Within r²SCAN+rVV10 with HSE06 band edges, a cubic NaCl (100)/tetragonal PrSF (001) stack, fit 2 (remark: 4f levels left out) is found to have a valence band lineup (NaCl measured from PrSF) of -1.29 eV and a conduction band lineup (NaCl measured from PrSF) of 3.31 eV. a cubic ZnTe (110)/cubic HfO$_2$ (110) stack was studied in r²SCAN+rVV10 with HSE06 band edges, where its valence band lineup (ZnTe measured from HfO$_2$) equals 2.69 eV and its conduction band lineup (ZnTe measured from HfO$_2$) equals -0.711 eV.